Computed values

With OFR2, we obtain for In1 N1 Zr2 (R-3m) a volume of 17.2 Å³/atom.

With AM05, we obtain for Al3 Ga1 Ge4 Pt4 (P-43m) a formation energy of -0.61 eV/atom.

With HSE06, we obtain for Bi1 Br6 Li2 Na1 (R-3) (+2.25% equibiaxial strain in (0001), other strain components zero) a calculated band gap of 4.19 eV.

With r2SCAN, we obtain for Br2 Cl4 In1 Li1 Na2 (P1) a static dielectric constant of 6.5.